Calculated properties

At the r²SCAN level, a TaPt<sub>3</sub>(100) slab in Pmmn, No. 59 (9.1 Å thin film) shows a density of states within about 0.2 eV of the Fermi level of 0.529 states/eV per atom.
At the PBEsol level, a B20 manganese monosilicide(001) slab (6.7 Å thin film) shows a density of states within about 0.2 eV of the Fermi level of 0.602 states/eV per atom, a spin polarisation near the Fermi level of -38.01 % and a largest spin moment on one atom of 2.699 μB.
According to PBEsol, the (100) surface of CoSb2O6 in P42/mnm (9.3 Å film) has a density of states within about 0.2 eV of the Fermi level of 0.252 states/eV per atom, a spin polarisation near the Fermi level of -79.37 % and a largest spin moment on one atom of 2.611 μB.
According to PBEsol, a LiMg<sub>2</sub>Ag(110) slab in Fm-3m, No. 225 (4.7 Å thin film) has a density of states within about 0.2 eV of the Fermi level of 0.569 states/eV per atom.
According to PBEsol, trinickel silicide in Pm-3m, No. 221 (remark: doubtful) has a density of states within about 0.2 eV of the Fermi level of 0.473 states/eV per atom.
According to r2SCAN+rVV10, NbSSe in R3m, No. 160 has a density of states within about 0.2 eV of the Fermi level of 0.896 states/eV per atom and a mean Fermi velocity of 2.239 10⁵ m/s.
According to WC, the (10-10) surface of NiAs-type SnCu in P63/mmc (10.6 Å film) has a density of states within about 0.2 eV of the Fermi level of 0.458 states/eV per atom.
At the PBE level, an IrRu<sub>2</sub>NiGe<sub>2</sub>(001) slab in P-4m2, No. 115 (18.7 Å thin film) shows a density of states within about 0.2 eV of the Fermi level of 1.425 states/eV per atom.
According to PBE, a (110) slab of cobalt (≈8 Å thick, Co → Cu substitution at the outermost Co sites) has a density of states within about 0.2 eV of the Fermi level of 1.006 states/eV per atom, a spin polarisation near the Fermi level of -69.63 % and a largest spin moment on one atom of 1.689 μB.
At the LDA level, a (001) slab of zirconium carbide (≈9 Å thick, Zr → Hf substitution at the outermost Zr sites) shows a density of states within about 0.2 eV of the Fermi level of 0.160 states/eV per atom.
According to PBE, a (110) slab of niobium (around 12 Å in thickness) has a density of states within about 0.2 eV of the Fermi level of 1.429 states/eV per atom.
At the PBEsol+SOC level, an α-zirconium(0001) slab (15.4 Å thin film) shows a density of states within about 0.2 eV of the Fermi level of 1.302 states/eV per atom.
At the AM05 level, a corundum-type vanadium sesquioxide(0001) slab in R-3c, No. 167 (4.8 Å thin film) shows a density of states within about 0.2 eV of the Fermi level of 0.685 states/eV per atom, a spin polarisation near the Fermi level of 86.12 % and a largest spin moment on one atom of 2.166 μB.
At the PBEsol level, the (110) surface of FeCo2Pt3 in P4/mmm (7.5 Å film) shows a density of states within about 0.2 eV of the Fermi level of 1.252 states/eV per atom, a spin polarisation near the Fermi level of -59.34 % and a largest spin moment on one atom of 3.069 μB.
According to PBE, a Mg<sub>2</sub>Cd(001) slab in Cmcm, No. 63 (12.6 Å thin film) has a density of states within about 0.2 eV of the Fermi level of 0.432 states/eV per atom.
At the PBE level, a cupric oxide(101) slab in P4<sub>2</sub>/mmc, No. 131 (7.7 Å thin film) shows a density of states within about 0.2 eV of the Fermi level of 0.714 states/eV per atom.
According to r²SCAN, a HfTa<sub>2</sub>Nb<sub>2</sub>C<sub>5</sub>(010) slab in Imm2, No. 44 (4.5 Å thin film) (remark: doubtful: the k-mesh, or the interpolation on it, may be too coarse) has a density of states within about 0.2 eV of the Fermi level of 0.342 states/eV per atom.
At the LDA level, the (100) surface of CoNiB2 in Pmn21 (5.9 Å film) shows a density of states within about 0.2 eV of the Fermi level of 0.614 states/eV per atom.
At the r²SCAN level, the (100) surface of PdSe2 in Pa-3 (12.6 Å film) shows a density of states within about 0.2 eV of the Fermi level of 0.372 states/eV per atom.
According to revPBE, a LaIrGe<sub>3</sub>(100) slab in I4mm, No. 107 (8.9 Å thin film) has a density of states within about 0.2 eV of the Fermi level of 0.442 states/eV per atom.
At the LDA level, the (100) surface of TiMo in Cmmm (11.1 Å film) shows a density of states within about 0.2 eV of the Fermi level of 1.376 states/eV per atom.
At the rVV10 level, a freestanding sheet of Ta<sub>3</sub>NbS<sub>8</sub> in P-3m1, No. 164 (2-layer stack) (remark: doubtful) shows a density of states within about 0.2 eV of the Fermi level of 0.522 states/eV per atom.
According to r²SCAN, a (10-10) film of TaN (about 8 Å thick, with Hf for the outermost Ta) has a density of states within about 0.2 eV of the Fermi level of 0.315 states/eV per atom.
According to PBE+D3(BJ), a sheet of TiSeTe in P3m1 (3 layers) has a density of states within about 0.2 eV of the Fermi level of 0.423 states/eV per atom.
According to PBE, a (100) slab of SrSnP (~9 Å thick, indexed on the ordered crystal's axes, outermost Sn replaced by Bi) (remark: doubtful) has a density of states within about 0.2 eV of the Fermi level of 0.370 states/eV per atom.
At the PBE level, a BaSb<sub>2</sub>(010) slab in C2/m, No. 12 (12.9 Å thin film) shows a density of states within about 0.2 eV of the Fermi level of 0.519 states/eV per atom.
At the PBE+D3(BJ) level, Ni<sub>2</sub>SeTe in R3m, No. 160 shows a density of states within about 0.2 eV of the Fermi level of 0.703 states/eV per atom and a mean Fermi velocity of 4.611 10⁵ m/s.
At the PBEsol level, a B2 YRh(110) slab in Pm-3m, No. 221 (9.6 Å thin film) shows a density of states within about 0.2 eV of the Fermi level of 0.646 states/eV per atom.
At the PBEsol level, WC-type molybdenum mononitride in P-6m2, No. 187 shows a density of states within about 0.2 eV of the Fermi level of 0.552 states/eV per atom and a mean Fermi velocity of 6.183 10⁵ m/s.
According to PBEsol, a Zr<sub>3</sub>CN<sub>2</sub>(010) slab in Immm, No. 71 (9.3 Å thin film) has a density of states within about 0.2 eV of the Fermi level of 0.242 states/eV per atom.
At the PW91 level, an Au<sub>2</sub>Ag(010) slab in Immm, No. 71 (6.1 Å thin film) shows a density of states within about 0.2 eV of the Fermi level of 0.306 states/eV per atom.
At the PBE level, a TaSiC<sub>2</sub>(11-20) slab in P3m1, No. 156 (9.7 Å thin film) shows a density of states within about 0.2 eV of the Fermi level of 0.307 states/eV per atom.